First-principles data

[vdW-DF-cx] cubic Cs2NaAlF6 [#225]: lowest zone-centre optic mode frequency (negative when imaginary) = 87.72 1/cm
[DFT (r2SCAN)] monoclinic Ti4CO [#10]: enthalpy of formation = -1.39 eV per atom
[DFT (r2SCAN)] orthorhombic Sc7InN8 [#65]: enthalpy of formation = -1.90 eV per atom
[rev-vdW-DF2] rhombohedral Sn4SiGe5 [#160]: enthalpy of formation = 0.06 eV per atom
[DFT (PBEsol)] tetragonal Ga4AsSb3 [#115]: bulk modulus K = 54 GPa
[Stillinger-Weber (force field)] rhombohedral HgCd4SSe4 [#160]: bulk modulus K = 55 GPa
[DFT (r2SCAN)] YBS3 [C2/m] (remark: without LO-TO splitting): top zone-centre optical mode = 680 1/cm
[PET-OMAD-S (machine-learned potential)] SrAgIn [Imm2], -2.25% biaxial strain in the (001) plane, other dimensions held: lowest zone-centre optic mode frequency (negative when imaginary) = 65.59 1/cm
[DFT (LDA)] B3As2Sb [Imm2], -1.2% biaxial strain in the (010) plane: calculated smallest direct gap = 1.224 eV
[DD-r2SCANH] ZnSiN2 [R-3m], +0.5% uniaxial strain along [0001]: calculated band gap = 4.01 eV
[SCAN] orthorhombic BaAgO2 [#65]: DOS near EF (about ±0.2 eV) = 0.433 states/eV per atom
[DSH+SOC] tetragonal Sr2AlNbO6 (strontium aluminum niobate) [#87], +2.4% uniaxial strain along [110]: calculated smallest direct gap = 5.688 eV
[DFT (PBEsol)] rhombohedral FeAuF6 [#148], -0.8% biaxial strain in the (10-10) plane: lowest zone-centre optic mode frequency (negative when imaginary) = 74.15 1/cm
[DFT (PBEsol)] tetragonal ZnIn2SnN4 [#82], +4.5% shear strain between [100] and [001] (remark: without LO-TO splitting): top zone-centre optical mode = 607 1/cm
[SevenNet-l3i5 (machine-learned potential)] rhombohedral KIrSe2 [#160]: isotropic shear modulus μ (Hill approximation) = 24.13 GPa, Young's modulus (Voigt–Reuss–Hill average) = 63.71 GPa, second-order elastic constant C11 = 98.26 GPa, second-order elastic constant C12 = 41.23 GPa, second-order elastic constant C13 = 40.07 GPa, second-order elastic constant C33 = 92.18 GPa
[vdW-DF-cx] PtTiCuAl3 [Pmm2]: average volume per atom = 16.9 Å3/atom